Computed values

ordered Si0.5Ge0.5(11-20) (P3m1), 7.9 Å film, hydrogen-capped
functional: SevenNet-0 (machine-learned potential)
surface formation energy with respect to the bulk and H2 molecules: 0.124 J/m2

ordered Sn0.25Si0.25Ge0.5(11-20) (R3m), 4.1 Å film, hydrogen-capped
functional: optB88-vdW
remark: doubtful: it includes the strain energy of another functional's geometry
surface formation energy with respect to the bulk and H2 molecules: 0.340 J/m2